Computed values

NiAl(110) (clean surface), F atom (bonded to Al and Ni of the surface; one of 2 alike) of reacted SF4 (split into S (on Al and Ni), 2 × F (on Al and Ni) and 2 × F (on Al)), surface concentration Γ = 1.08 nm⁻²
functional: PBEsol ΔSCF on r2SCAN+rVV10 geometries
remark: not checked against measurements; other products may be lower
ΔEB(F 1s) + Φ(adsorbate-free surface), relative to the average over 4 F bonded to S in gaseous SF4: -4.84 eV

hydroxylated β-Ga2O3(010), with 5.8 terminal OH and 5.8 bridging OH per nm², surface Ga atom (bonded to 5 O, and to Cl of the adsorbate; 1.8 Å below the adsorbate-free surface's top heavy atom) beside the adsorbed product of the step O-H* + AlCl3 → O-AlCl2* + HCl, coverage 0.73 per nm²
functional: PBEsol ΔSCF on r2SCAN+rVV10 geometries
remark: its lab check passed, but had no case like this; the product may have lower forms
Ga 2p3/2 core-level shift with respect to the substrate line: 0.07 eV

HfF4(100), ligand transfer F* + Sn(CH3)4 → CH3* + SnF(CH3)3, which hands CH3 to a top Hf atom (originally bonded to 6 F), 1.52 nm² supercell
functional: RPBE//r2SCAN+rVV10
remark: r2SCAN+rVV10 missed its lab check on barriers; a more strongly bound state lies off this path
overall activation energy with desorption included, taken as the largest climb from any state to a later one: 1.23 eV

carbon in the core of the Σ = 19 (116)[1-10] symmetric tilt CSL boundary in bcc tungsten, interstitial solute, 1.62×10¹⁴ atoms/cm²
functional: PBEsol + Landauer transport
remark: the same calculation in r2SCAN missed its lab check on pure metals' clean boundaries; the functionals differ widely on the added resistance; may not be converged
solute contribution to the specific grain boundary resistance: -0.11 fΩ m²
resistance-area product: 1.07 fΩ m²
R̄: 50.7 %
Landauer–Büttiker conductance per unit area: 0.4734 ×10¹⁵ S/m²

hexagonal La2O3, oxygen-site fluorine complexed with lanthanum-site germanium, charge -1, spin 1/2, on the O site with 4 La at a mean 2.39 Å, about C1 symmetry, nucleus: O with 3 La at 2.25 to 2.34 Å, 2.65 Å from the atom with the most spin
functional: HSE
remark: this charge is never the stable one
PAW-sphere p spin population of the atom: 0.028 electrons

Ga diffusion along the Σ7 (21-30)[0001] symmetric tilt grain boundary in hcp Ru
functional: r²SCAN
remark: this method missed its lab check
activation energy for diffusion along [4-510] (including any defect formation energy): 3.40 eV

As on Ga's site with added H near the interface of Al2O3 on cation-terminated In0.5Ga0.5As(001), 9.3 Å into the In0.5Ga0.5As from interface 2, the lower cation-terminated (001) face of In0.5Ga0.5As against Al2O3
functional: HISS
remark: one site in one model; one charge is only metastable; the passivant doesn't stay bonded at the defect; the same calculation in HSE06 missed its lab check
thermodynamic charge transition level ε(+1/0) referenced to the In0.5Ga0.5As valence band maximum: 0.92 eV
thermodynamic charge transition level ε(+1/-1) referenced to the In0.5Ga0.5As valence band maximum: 0.87 eV

Ge, substitutional carbon atom complexed with a hydrogen interstitial defect, at the measured lattice, charge 0, C3v symmetry, local vibrational mode: the highest of 4, mainly a stretch of C-H
functional: HSE
harmonic mode frequency ω (64-site supercell, Brillouin zone sampled at one point): 2790 1/cm

O vacancy near the interface of orthorhombic HfO2(100) on amorphous SiO2, 5.0 Å into the amorphous SiO2 from interface 1, total charge 0, reaction: Si-Si + H2 → Si-H + H-Si
functional: HISS + transition-state theory with a kT/h prefactor
remark: one path at one site in one model; may include a change elsewhere in the stack; not checked against measurements
log10 of the zero-point-energy-corrected forward reaction frequency in Hz (s⁻¹) at 125 °C: -16.3
log10 of the zero-point-energy-corrected forward reaction frequency in Hz (s⁻¹) at 400 °C: -4.1
log10 kr (s⁻¹, ZPE-corrected, T = 125 °C): -24.0
log10 kr (s⁻¹, ZPE-corrected, T = 400 °C): -8.7

amorphous In-Ga-Zn-O (In:Ga:Zn = 3:1:2), In atom (bonded to 6 O; to 7 O without the defect; 3.69 Å from the defect) at interstitial H (charge -1; as a hydroxyl; nearest metals Zn at 2.6 Å, In at 2.8 Å, Ga at 2.8 Å, In at 2.8 Å and Zn at 2.9 Å)
functional: r²SCAN
remark: such values missed their lab check, which had only other elements; a learned potential made the glass; it may ionize in a larger cell; metals trap two of the electrons, and in HSE06 such forms are almost never as stable as charge +1
C_Q(¹¹⁵In): -139 MHz
ηQ: 0.84

substitutional Hf on the Ti site in amorphous Ti42Si8N50, site average
functional: r²SCAN
remark: not checked against measurements; a learned potential made the glass; sites were chosen for an easy hop of the host's atom
impurity–vacancy binding energy with a neighboring V_Ti (positive values mean attraction): 0.04 eV
migration energy for exchange with a neighbouring Ti vacancy: 0.94 eV
activation energy offset from titanium self-diffusion by vacancy hopping (migration energy difference minus vacancy binding energy): -0.31 eV

TiN(111) with a full monolayer of NH in the next-layer N positions, reaction N-H* + WF6 → N-WF5* + HF (first ligand exchange), 0.93 nm² supercell
functional: transition-state theory on r2SCAN+rVV10
remark: this method missed its lab check on barriers; a higher saddle may lie on the way; a lower path may exist; the products lie above the transition state
log10 of the rate in s⁻¹ per unoccupied site for gas-phase reactant at 1 Torr crossing the barrier at 400 °C: -2.4
log10 k_ads→TS (k in s⁻¹) at 100 °C: -11.0
log10 k_ads→TS (k in s⁻¹) at 200 °C: -6.4
log10 k_ads→TS (k in s⁻¹) at 300 °C: -3.4
log10 k_ads→TS (k in s⁻¹) at 400 °C: -1.3

gaseous AlH3(C2H4), name: (ethylene)trihydridoaluminium
functional: binary-encounter-Bethe (BEB) theory on Hartree-Fock orbitals with an ωB97M-V threshold
remark: this method missed its lab check
peak electron-impact total ionization cross section (TICS): 9.69 Å²

SiF4 adsorbed at the hydroxylated (111) facet of bixbyite-structured In2O3 bearing 3.4 bridging OH groups per nm², molecular adsorption, coverage 0.56 nm⁻²
functional: r2SCAN+rVV10
adsorbate net charge from Bader analysis: -0.07 e
shift in the local vacuum level above the surface upon adsorption: 0.82 eV

otherwise bare (10-10) surface of β-Si3N4 with 9.1 H adatoms per nm², 1.32 nm² supercell
functional: r2SCAN+rVV10
remark: a rebuilt layer, which a real surface needn't reach; from a provisional projection
mean ICOHP in the starting surface of the silicon–nitrogen back bonds that remain intact, surface Si subsequently bonded to 1 added H: -9.27 eV
average Si-N back-bond ICOHP after surface modification (unbroken bonds, surface Si with 1 added H): -7.91 eV

the gas-phase dissociative electron attachment e⁻ + BBr3(thf) → BBr2(thf) + Br⁻, thf: tetrahydrofuran
functional: CCSD(T)//ωB97X-D3(BJ)
remark: not checked against measurements
0 K thermochemical limit for the reaction: 0.87 eV

nitrogen on the oxygen site with added hydrogen near the interface of a-Al2O3 on a-InGaZnO4, distance from interface 1 into the amorphous Al2O3: 2.7 Å
functional: HSE
remark: one site in one model; a metastable level; the passivant doesn't stay bonded at the defect; includes a wider rearrangement of the stack; this method missed its lab check
thermodynamic transition level ε(+3/+2) relative to the valence band maximum of amorphous InGaZnO4: 2.07 eV
thermodynamic transition level ε(+2/+1) relative to the valence band maximum of amorphous InGaZnO4: 1.83 eV

SiH3SiH2/CoSi(100) (Co/Si termination, acac precoverage 2.6 × 10¹⁴ cm⁻²), 1.56 nm² cell, acac: acetylacetonate
functional: rev-vdW-DF2
q_ads (Bader): 0.10 e
work function shift upon adsorption: 0.22 eV
highest harmonic vibrational frequency of the adsorbate: 2146 1/cm

AlN(10-10) (clean surface), C atom (in C6O5W; bonded to W, and to N of the surface) of reacted W(CO)6 (split into C6O5W (on Al and N) and O (on Al)), surface concentration Γ = 1.08 nm⁻²
functional: PBEsol ΔSCF on r2SCAN+rVV10 geometries
remark: its lab check passed, but had no case like this; other products may be lower; less sure, as electrons probably drifted into a level that the hole pulls down
C 1s binding energy (referenced to the vacuum level of the adsorbate-free surface, calibrated to one measured line): 290.43 eV

ZnTe in F-43m, vacancy of Zn next to a vacancy of Zn, in its lowest form at each charge
functional: r²SCAN
remark: not checked against measurements
relaxation volume for q = -2, EF at the VBM: -20.6 Å^3
V_rel (q = -2, EF = CBM): -52.9 Å^3
min. slope of formation energy vs. (001) biaxial tensile strain across orientational variants of the defect, q = -2, EF = VBM: 28 meV/%
maximum dE_f/dε over defect orientations for biaxial tensile strain in the (001) plane, q = -2, EF at the VBM: 119 meV/%
strain derivative of the defect formation energy for uniaxial stress along [110] (tensile strain positive), charge state -2, EF at the VBM, minimum over defect orientations: 9 meV/%
strain coefficient of the formation energy (tension positive) for uniaxial loading along [110] with free lateral relaxation, most positive over orientations, charge -2, Fermi level at EV: 96 meV/%

gaseous FeI3, name: iron triiodide
functional: G0W0@ωB97X-D3(BJ)//ωB97X-D3(BJ)
remark: not checked against measurements
binding energy of occupied level 7 counted down from the HOMO, degenerate levels counted once: 10.5 eV
binding energy of occupied level 8 counted down from the HOMO, degenerate levels counted once: 10.8 eV
binding energy of occupied level 9 counted down from the HOMO, degenerate levels counted once: 11.1 eV
binding energy of occupied level 10 counted down from the HOMO, degenerate levels counted once: 11.2 eV
binding energy of occupied level 11 counted down from the HOMO, degenerate levels counted once: 12.4 eV
binding energy of occupied level 12 counted down from the HOMO, degenerate levels counted once: 12.7 eV

Ta(110) with 4.9 Cl per nm² on its terrace, etch step *TaOCl2 + *Cl → TaOCl3(g) (the Ta is an adatom, and takes Cl from the terrace), 1.23 nm² cell
functional: r2SCAN+rVV10
remark: not checked against measurements
reaction energy with the separated products as the final state: 4.67 eV
surface reaction energy before product desorption: 0.40 eV
E_des of the gaseous product: 4.27 eV

gaseous SeMe(NEt2), name: (diethylamido)(methyl)selenium
functional: ωB97M-V//ωB97X-D3(BJ)
Se 4p weight in the hole orbital created by vertical ionization: 90 %
H 1s weight in the hole orbital created by vertical ionization: 4 %
RMS radius of the orbital vacated by vertical ionization: 1.6 Å

thermal ALD of Ni on an Ni(111) substrate with sequential NiCp2, O2 and H2 exposures in that order, doses: 10 Pa for 2 s then 100 Pa for 10 s then 100 Pa for 10 s, with 5 s purges
functional: a mean-field microkinetic model on rev-vdW-DF2 (worse than guessing on published processes)
remark: this model missed its lab check; may miss an oxide, with no Hubbard U; the model has no sink for the precursor's carbon, so any that stays limits growth; the precursor may go on decomposing, so the real window may end far lower; the film may be impure; the window has gaps
lowest deposition temperature within the ALD window, scanned from 50 to 400 °C: 75 °C

bare (-111) surface of monoclinic ZrO2, surface Zr atom (bonded to 6 O, and to N of the adsorbate; 0.8 Å below the adsorbate-free surface's top heavy atom) beside reacted Ta(NtBu)(NEt2)3 (split into C12H29N3Ta (on O and Zr) and C4H10N (on Zr)), surface concentration Γ = 0.56 nm⁻²
functional: r2SCAN ΔSCF on r2SCAN+rVV10 geometries
remark: its lab check passed, but had no case like this; its calibration, in a metal, may not carry over; other products may be lower; less sure for a transition metal in a compound
Zr 3d5/2 binding energy (referenced to the vacuum level of the adsorbate-free surface, calibrated to one measured line): 186.87 eV

aqueous-phase Ge-O bond scission by HF in the SiGe oxide model cluster Ge(OH)3-OSiH3, 1 explicit waters beyond the reactants, c(etchant) = 1 mol/L, associative
functional: LC-ωPBE-D3(BJ)/SMD//B3LYP-D4
remark: this method missed its lab check
reactant-complex free energy at 25 °C, referenced to the free reactants: 24.3 kJ mol⁻¹
first transition-state Gibbs energy referenced to infinitely separated reactants (germanium–fluorine bond formation and 2 hydrogen transfers, 25 °C): 51.4 kJ mol⁻¹
TS2 free energy vs. free reactants (2 H transfers, 25 °C): 44.9 kJ mol⁻¹
Gibbs free energy of the second intermediate (adduct) relative to the separated reactants at 25 °C: 24.6 kJ mol⁻¹
ΔG(separated reactants → Ge-O cleavage TS3) at 25 °C: 32.7 kJ mol⁻¹
G_rel of the product complex (25 °C, reference: infinitely separated reactants): 22.9 kJ mol⁻¹

Cu2O(111) at zero adsorbate coverage, etch step COF2(g) → COF (on 1 Cu and 1 O) + F (on 2 Cu), with the surface's Cu-Cu formed, and Cu-Cu, Cu-Cu, Cu-O and Cu-O parted (COF2 breaking its C-F bond), 1.24 nm² supercell
functional: RPBE//r2SCAN+rVV10
remark: not checked against measurements; the path starts from an adduct; the reference surface relaxed to a lower form; the saddle covers only a later part of the step; the surface is metastable, as it has a lower form
activation barrier relative to the adsorbed state: 0.27 eV
energy of the transition state relative to the isolated reactants: 0.41 eV
maximum energy climb along the reaction path, from any state to a later one: 0.41 eV

the reaction Mo((CH3)3CN)2(N(CH3)2)2* → Mo((CH3)3CN)2(N(CH3)2)* + N(CH3)2* on Mo(321) precovered with 7.8 H per nm², 1.67 nm² cell
functional: harmonic transition-state theory on rev-vdW-DF2
remark: this method missed its lab check on clean surfaces' barriers; the barrier may be far too high, as the path may not begin at the reactant's lowest pose; the saddle has no imaginary mode on a rigid slab; may be too fast, as any rise to the separated fragments isn't counted
log10 of the forward rate constant in s⁻¹ at 200 °C: 7.7
log10 of the forward rate constant in s⁻¹ at 300 °C: 8.4
log10 of the forward rate constant in s⁻¹ at 400 °C: 8.8
log10 of the reactive sticking coefficient at 300 °C, neglecting site blocking by the layer: 0.0

hydroxylated wurtzite ZnO(0001) (5.6 bridging OH/nm²), C atom (in C2H7GaNO; bonded to 3 H and N; one of 2 alike) of the adsorbed product of the step O-Ga(NMe2)2* + H2O → O-Ga(NMe2)(OH)* + HNMe2 (earlier: Ga(NMe2)3 monomer binds at O-H and loses NMe2 as HNMe2), surface concentration Γ = 0.92 nm⁻²
functional: HSE06 ΔSCF on r2SCAN+rVV10 geometries
remark: its lab check passed, but had no case like this; the slab has an unscreened polarization field; the slab's own field lowers the top's lines by roughly 0.2 eV against the substrate's; the product may have lower forms
C 1s binding energy (referenced to the vacuum level of the adsorbate-free surface, calibrated to one measured line): 288.87 eV

amorphous In-Ga-Zn-O (In:Ga:Zn = 2:1:2), O atom (neighbours In at 2.09 Å (which has 4 O), In at 2.12 Å (5 O), Zn at 2.17 Å (4 O), In at 2.18 Å (5 O); 2.32 Å from the defect) at an O vacancy (charge +2; the missing O was bonded to 2 In, 1 Ga and 1 Zn; nearest metals Ga at 2.1 Å, Zn at 2.4 Å, In at 2.4 Å, In at 2.7 Å and Ga at 3.0 Å), broadening of 1 eV, energy axis shifted so the ZnO peak matches experiment
functional: LAK with a full core hole on r2SCAN geometries
remark: not checked against measurements; a learned potential made the glass; includes a lasting rearrangement of the glass
absolute height of the 1st of 3 peaks in the oxygen K-edge absorption spectrum: 1.06 Mb
peak absorption cross section at the oxygen K edge (2nd peak out of 3): 0.64 Mb
O K-edge XANES intensity at the top of peak 3 of 3 (as a cross section): 0.46 Mb

vacant N site near the boundary between Al2SiO5 and GaN(0001), GaN side of interface 2, the N-face (000-1) of GaN facing Al2SiO5, 6.1 Å in, 4 Ga neighbours
functional: HISS
remark: one site in one model; a metastable level in HSE06; the same calculation in HSE06 missed its lab check
thermodynamic charge transition level ε(+2/+1) referenced to the GaN valence band maximum: 1.20 eV
thermodynamic charge transition level ε(0/-1) referenced to the GaN valence band maximum: 3.71 eV

monoclinic HfO2, hafnium-site magnesium complexed with hafnium-site tantalum, lowest-energy configuration for each charge state
functional: HSE
remark: not checked against measurements
ΔE^f (q = -1, EF = Ev, hydrostatic, ΔV/V0 = -1.5%): -61 meV
ΔE^f (q = -1, EF = Ev, hydrostatic, ΔV/V0 = +1.5%): 71 meV
ΔE_form (-2% biaxial strain, (001) plane, q = -1, EF at VBM): -105 meV
ΔE_form (+2% biaxial strain, (001) plane, q = -1, EF at VBM): 78 meV
change in defect formation energy at -1% strain under uniaxial stress along [100], charge state -1, Fermi level at the VBM: 20 meV
change in defect formation energy at +1% strain under uniaxial stress along [100], charge state -1, Fermi level at the VBM: -18 meV